Computed values

* Pd₇Mn₃(100) (space group C2/m), 20.3 Å slab: MACE-MPA-0 (machine-learned potential) (remark: not the ground state) surface energy γ 1.5 J/m²
* Sn₄AgAu₂ (space group R-3m): DFT-LDA calculated band gap E_g 0.0 eV